According to transition-state theory on rev-vdW-DF2//r²SCAN+rVV10, the reaction O-BEt2* + NH3 → O-BEt(NH2)* + C2H6 (co-reactant's ligand exchange; following O-H* + BEt3 → O-BEt2* + C2H6; the grafted B is bonded to one O of the surface) on SiO$_2$(101) (α-cristobalite, 4.9 single silanols/nm²) (lateral cell size 1.63 nm²) (remark: r2SCAN+rVV10 missed its lab check on barriers) has a log10 of the rate of crossing the barrier in s⁻¹ (from the gas at 1 Torr, per free site, 100 °C) of -6.2, a log10 of the rate of crossing the barrier in s⁻¹ (from the gas at 1 Torr, per free site, 200 °C) of -4.6, a log10 of the rate of crossing the barrier in s⁻¹ (from the gas at 1 Torr, per free site, 300 °C) of -3.6, a log10 of the rate of crossing the barrier in s⁻¹ (from the gas at 1 Torr, per free site, 400 °C) of -2.9, a log10 of the rate constant of crossing the barrier in s⁻¹ (from the adsorbed state, 100 °C) of -5.6 and a log10 of the rate constant of crossing the barrier in s⁻¹ (from the adsorbed state, 200 °C) of -1.9.

At the transition-state theory on RPBE//r²SCAN+rVV10 level, the reaction Ga(CH3)3(g) + H* → Ga(CH3)2* + CH4(g) (exchange with a surface group; the two bonds swap partners) at a surface Ge atom on H-covered Ge(001)-2×1 (2.56 nm² cell) (remark: not checked against measurements) shows a log10 of the rate of crossing the barrier in s⁻¹ (from the gas at 1 Torr, per free site, 300 °C) of -10.3, a log10 of the rate of crossing the barrier in s⁻¹ (from the gas at 1 Torr, per free site, 400 °C) of -8.6 and a log10 of the rate of crossing the barrier in s⁻¹ (from the gas at 1 Torr, per free site, 500 °C) of -7.3.

At the transition-state theory on rev-vdW-DF2//r²SCAN+rVV10 level, the etch step (*Si)2(*SiH)Si(NH2) + HBr(g) → (*Si)2SiBr(NH2) + *SiH2 (HBr breaking the Si-Si dimer bond) on (NH$_2$ + H)/Si(100)-(2×1) (one pair on each dimer, every NH$_2$ on the same side of the row) (1.18 nm² slab model) (remark: r2SCAN+rVV10 missed its lab check on barriers; a higher saddle may lie on the way) shows a log10 of the rate of crossing the barrier in s⁻¹ (from the gas at 1 Torr, per free site, 250 °C) of 0.2 and a log10 of the rate of crossing the barrier in s⁻¹ (from the gas at 1 Torr, per free site, 600 °C) of 1.4.